Ga2Te4Se (C2/m) | r2SCAN+D3(BJ) | hole mass (harmonic mean over directions): 0.316 m_e | shear modulus (Hill average): 14.07 GPa | Young's modulus (Hill average): 34.44 GPa | Poisson's ratio (Hill average): 0.224
AgPd₃Ba₂Sb₄ (P4̄m2), neutral B in an interstitial position, 30-atom cell | HISS | density of states within about 0.4 eV of the Fermi level: 0.294 states/eV per atom
HfY₄N₅ (I4/m) | r2SCAN | lattice constant a: 7.597 Å | lattice constant c: 4.811 Å
ScZr7 (Immm) | PET-OMAD-S (machine-learned potential) (remark: without LO-TO splitting) | top optical phonon: 176 cm⁻¹
TaZr₂C₂N (P3m1) | optB88-vdW | density of states within about 0.4 eV of the Fermi level: 0.286 states/eV per atom
RhTlFr₂F₆(110) surface (Fm3̄m), 9.8 Å film | HSE06 | mean distance to the nearest neighbour: 2.260 Å | distance between the film's outermost nuclei: 9.093 Å | shortest distance between two atoms: 1.957 Å
Pb7S4Se3 (P1), As substituting for Se (site 2 of 3), 1 in 6 | PET-OMat-S (machine-learned potential) | substitution energy: 1.4 eV
BaAg2Te2 (Pnma), (010) surface, 6.9 Å film | r2SCAN (remark: doubtful: it includes the strain energy of another functional's geometry) | surface energy: 0.5 J/m²